We ran PBEsol ΔSCF on r2SCAN+rVV10 geometries on an O atom (bonded to C, and to Ir of the surface) of intact adsorbed Mo(CO)6 on (111) surface of iridium with 25% of its fcc hollows occupied by oxygen in a 2×2 superstructure (0.98 nm⁻² coverage) (remark: not checked against measurements; partly dissociated, with a bond stretched by over 18%; at best metastable, as a reacted form is lower; a bond of the surface opens) and found that its O 1s binding energy plus the adsorbate-free surface's work function, minus the 1s binding energy of O bonded to C in gaseous hexacarbonylmolybdenum is -2.25 eV.
We ran r2SCAN+rVV10//rev-vdW-DF2 on Al(CH₃) on NiAl(110) with mixed Al/Ni termination (in-plane cell area 0.94 nm²) (remark: not checked against measurements; the surface itself rearranges) and found that its integral formation energy per adsorbate at 10.7 nm⁻², Al(s)/CH₄(g)/H₂(g) references is 0.16 eV.
We ran DFT (r2SCAN) on Pt₃Sc₂Si₂ (space group No. 55) (crystal structure from r2SCAN, cell edges c, a, b in order of increasing length) and found that its ρ₀λ product along a (constant mean free path approximation) is 112 ×10⁻¹⁶ Ω m², its b-axis ρ₀λ figure of merit in the constant-mean-free-path approximation is 47.2 ×10⁻¹⁶ Ω m², its ρ₀λ product along c (constant mean free path approximation) is 34.0 ×10⁻¹⁶ Ω m² and its resistivity times electron mean free path (same λ for all states, from the directional mean of the conductivity) is 50.4 ×10⁻¹⁶ Ω m².
We ran HSE06 + Boltzmann transport with a constant relaxation time on Ca₇Ni₄Sn₁₃ (space group No. 83) (structure optimized with r2SCAN) (remark: the same calculation in r2SCAN missed its lab check on Hall coefficients for a constant mean free path; so anisotropic that a polycrystal's value can lie far from the mean) and found that its low-field ordinary Hall constant at 295 K for a field applied along the a direction (positive if hole-like) is 5.03 ×10⁻¹⁰ m³/C, its normal Hall coefficient at 295 K in a weak magnetic field parallel to c (negative for n-type conduction) is 30.8 ×10⁻¹⁰ m³/C and its low-field ordinary Hall constant at 295 K, averaged over field directions (positive if hole-like) is 13.6 ×10⁻¹⁰ m³/C.
When RuO4 adsorbed on a full inhibitor layer of acetylacetone (enol) (bound by Hacac + NH2* → C5H7O2* + NH3; 3.4 per nm²) on a-Si₃N₄ slab terminated by NH₂ (4.3 nm⁻²) and NH (4.3 nm⁻²) (A = 1.16 nm² per cell) is calculated with r2SCAN+rVV10 (remark: not checked against measurements; one patch of a glass that a learned potential made; the slab has a lower form), the adsorption energy of the intact molecule, negative when bound is -0.49 eV.
We ran RPBE ΔSCF on r2SCAN+rVV10 geometries on a C atom (bonded to H and 2 C, and to Ti of the surface; one of 4 alike) of intact adsorbed CoCp2 on clean (001)-oriented C54 TiSi₂ surface (0.64 nm⁻² coverage) (remark: its lab check passed, but had no case like this; the thin slab distorts; the surface is metastable, as it has a lower form; partly dissociated, with a bond stretched by over 18%) and found that its C 1s core-level binding energy (CLBE, Fermi-level reference, aligned to one measured peak) is 284.34 eV.
We ran r2SCAN+rVV10 on a Cl atom (bonded to Ti, and to Mo of the surface) of intact adsorbed TiCl4 on Mo(110) with one threefold-site O atom per two top-layer Mo atoms (2×1 periodicity) (0.89 nm⁻² coverage) (remark: partly dissociated, with a bond stretched by over 18%; at best metastable, as a reacted form is lower) and found that its r(Cl-Ti) is 2.36 Å, its bond length between adsorbate Cl and surface Mo is 2.68 Å and its vertical distance above the highest heavy atom of the adsorbate-free surface is 1.3 Å.
When the loss of H⁺ and H₂O from [Cu(C₂HO₄)(H₂O)₅]⁺ to give [Cu(C₂O₄)(H₂O)₄] in water (ligand, in any protonation state: oxalate) is calculated with r2SCAN-D4/SMD//B3LYP-D4 with 12 explicit outer waters (remark: the same calculation in ωB97M-V/SMD missed its lab check; the method's mean absolute error on like measurements is 2.6 log units), the acid dissociation constant (pKa) at 25 °C is -6.2.
We ran r2SCAN with half a core hole on an O atom (neighbours Ga at 1.82 Å (which has 4 O), Zn at 2.02 Å (5 O), In at 2.08 Å (5 O); 2.38 Å from the defect) at an O vacancy (charge +2; the missing O was bonded to 1 In and 2 Ga; nearest metals In at 2.3 Å, Ga at 2.5 Å, Zn at 2.9 Å, Ga at 3.1 Å and Ga at 3.5 Å) in low-density a-InGaZnO₄ (ρ = 5.53 g/cm³) (broadening of 1 eV, energy axis shifted so the ZnO peak matches experiment) (remark: such values missed their lab check; a learned potential made the glass) and found that its O K-edge absorption threshold (taken at a cross-section of 0.25 Mb) is 531.67 eV, its absorption-weighted mean photon energy ⟨E⟩ at the O K edge from 528 to 548 eV is 538.48 eV, its X-ray absorption peak energy Ep (O K edge, 1st of 2 peaks) is 535.2 eV and its O K-edge photoabsorption peak location (no. 2 of 2) is 537.3 eV.
We ran r2SCAN on HSE06 geometries on the C-B pair (Cᵢ–B_{Si}) in 4H-CSi (space group No. 186) (4H polytype, charge 0, spin 1/2, on the hexagonal site of Si, about Cs symmetry, nucleus: C with 4 Si at 1.87 to 1.89 Å, 4.29 Å from the atom with the most spin, mean of 2 alike) (remark: in a test radical the isotropic part was over 25% off the all-electron value) and found that its ¹³C Fermi contact term a is 12.0 MHz and its b(¹³C) (where A∥ = a + 2b) is 1.24 MHz.
When the gas-phase protolysis Ni(acac)2 + N2H4 → Ni(NH2NH)(acac) + Hacac (Hacac: acetylacetone (enol), acac: acetylacetonate) is calculated with ωB97X-D3(BJ) (ωB97X-V for some structures) (remark: a ground state's spin is unsure), the entropy of reaction at 298 K and 1 bar is -3.6 J/(mol K) and the zero-point energy difference (products minus reactants) is 3.9 kJ mol⁻¹.
We ran r2SCAN+rVV10 on the reaction Si-N + HF → Si-F + H-N of one molecule with one Si-N bond in Si₄O₅N₂ in non-crystalline form (at one 1.73 Å bond picked as typical, with the attacked Si bonded to 2 O and 2 N, and the leaving N to 3 Si at angles of 131° and 131° to the bond, in the product) (remark: a learned potential made the glass; the attacked bond doesn't fully break) and found that its distance of the departing nitrogen atom from the attacked silicon atom is 1.91 Å, its r(Si_attacked–F_molecule) is 1.71 Å, its F(molecule)–H(transferred) distance is 3.33 Å and its distance d(N–H) between the leaving and transferred atoms is 1.02 Å.